First-principles data

According to PET-OMat-S (machine-learned potential), tetragonal FeN (I4/mmm) has a G_VRH of 117.0 GPa, a Young's modulus (Voigt–Reuss–Hill average) of 297.3 GPa, a ν (Hill average) of 0.271, a speed of sound (longitudinal, polycrystalline) of 7.260 km s⁻¹, a S-wave velocity of the polycrystalline material of 4.069 km s⁻¹ and an elastic Debye temperature θD of 668.3 K. According to DFT (LDA), hexagonal Ir6NbTa (P-6m2) (biaxially strained by +3% in the (0001) plane) has a D(E) averaged from about 0.2 eV below to about 0.2 eV above EF of 0.424 states/eV per atom. According to DFT-PBEsol, orthorhombic Si3Ta3W2 (Imm2) has a ΔEf of -0.1 eV per atom. At the rev-vdW-DF2 level, CoNiCl6 (P-31m) (+3% uniaxial strain along [0001]) shows a magnetic moment of 0.1 μB/atom. At the r2SCAN+rVV10 level, monoclinic O9Si4Sr (C2) (remark: doubtful) shows a hole eff. mass (directional harmonic avg.) of 2.211 m_0. At the DFT-r2SCAN level, orthorhombic K2PdTe2 (Cmc21) (remark: doubtful) shows a spectral reflectance at 589 nm of 42.42 % and an imaginary part of the refractive index at 589 nm of 2.261. At the PET-OMAD-S (machine-learned potential) level, tetragonal Cd2Zr (I41/amd) (biaxially strained by -0.75% in the (001) plane) shows a strain energy of 0.729 meV per atom and an average in-plane stress (tensile positive) of -0.843 GPa. According to r2SCAN+SOC, L21 CuNi2Sn ([110] axis strained by +3%, remaining dimensions unchanged) has a D(E) averaged from about 0.2 eV below to about 0.2 eV above EF of 0.544 states/eV per atom, a Fermi-surface average of vF of 6.179 10⁵ m/s, a strain energy of 8.983 meV per atom and a uniaxial stress (tension positive) of 7.166 GPa. According to DFT-r2SCAN, Pb2FeTaO6 (P4/mmm) (-1.2% biaxial strain in the (110) plane) (remark: not the ground state) has an out-of-plane strain normal to (110) of 0.972 %. According to r2SCAN+D3(BJ), 1T-TiS2 (P-3m1) (+1% uniaxial strain along [0001]) has a strain energy of 0.071 meV per atom and a uniaxial stress (tension positive) of 0.415 GPa. At the DFT-PBEsol level, monoclinic S3Se3Sn4Zn2 (C2/m) (external pressure of 1.5 GPa) shows an average volume per atom of 22 Å³ per atom. At the DFT-r2SCAN level, trigonal Ag3CeSb2 (P-3m1) shows a largest atomic spin magnetic moment of 1.021 Bohr magnetons. According to DFT-PBEsol, tetragonal Cr4Ta5 (I4/mmm) has a D(E) averaged from about 0.2 eV below to about 0.2 eV above EF of 0.856 states/eV per atom. According to MS0, tetragonal CuLaSe (P4/nmm) (remark: doubtful: it includes the strain energy of another functional's geometry) has a ΔEf of -0.7 eV per atom. According to MACE-MPA-0+D3(BJ) (machine-learned potential), monoclinic As2O2S2Se (C2/c) (remark: without LO-TO splitting) has a top zone-centre optical mode of 848 cm^-1. According to HSE12, HfTi2Cr2N5 (R3m) (+0.8% biaxial strain in the (0001) plane) has a magnetic moment of 0.5 μB/atom. At the DFT-PBEsol level, RbTaI6 (R-3m) (remark: doubtful: it relaxed to a cell whose proportions differ from the given one's by over 8%; without LO-TO splitting) shows a top zone-centre optical mode of 163 cm^-1. According to DFT-r2SCAN, monoclinic Ba4NiP (P2/m) has a D(E) averaged from about 0.2 eV below to about 0.2 eV above EF of 0.642 states/eV per atom. At the MACE-MPA-0 (machine-learned potential) level, rhombohedral Pb4SeSn4Te7 (R3m) (external pressure of 1.5 GPa) shows an average volume per atom of 32 Å³ per atom. According to DFT-HSE06, hexagonal BiNaSn (P63mc) has a calculated band gap Eg of 0.0 eV. At the DFT-HSE06 level, tetragonal Ca2HfO6Ti (I4/m) (external pressure of 3 GPa) (remark: doubtful) shows an electron effective mass m* of 0.91 m_0. According to DFT-PBEsol, orthorhombic B3CHf2 (Imm2) (-2% axial strain in the [010] direction) has an average volume per atom of 9 Å³ per atom. According to HISS, orthorhombic C7H13Cl2N (P212121) (external pressure of 1 GPa) has a calculated direct band gap of 7.340 eV. According to DFT-r2SCAN, cubic Mg2NY6 (Fm-3m) (biaxially strained by -0.8% in the (001) plane) has an average volume per atom of 27 Å³ per atom.